Computed values

| Formula | Theory | Remark | Result |
|---|---|---|---|
| dissociation of adsorbed cyclo[C(CH2CH3)CH2CH2CH2CH2CH] into cyclo[C(CH2CH3)CH2CH2CH2CHCH]* and H* on Ru(10-11) | harmonic transition-state theory on optB88-vdW//rev-vdW-DF2 | the same calculation in rev-vdW-DF2 missed its lab check on barriers | log10(k1/s⁻¹), forward step, T = 200 °C 12.6; log10(k1/s⁻¹), forward step, T = 300 °C 12.6; log10(k1/s⁻¹), forward step, T = 400 °C 12.7; 300 °C reverse rate constant per site at unit coverages, log10(k/s⁻¹) 6.6; log10 of the reaction probability per incident gas molecule at 300 °C 0.0 |
| adsorbate reaction NH* + O* ⟶ OH* + N* on the (111) surface of molybdenum | harmonic transition-state theory on optB88-vdW//rev-vdW-DF2 | the same calculation in rev-vdW-DF2 missed its lab check on barriers | lg(kf/s⁻¹) at 200 °C, site-normalised, unit coverages 7.7; lg(kf/s⁻¹) at 300 °C, site-normalised, unit coverages 8.6; lg(kf/s⁻¹) at 400 °C, site-normalised, unit coverages 9.3; 300 °C reverse rate constant per site at unit coverages, log10(k/s⁻¹) 10.2 |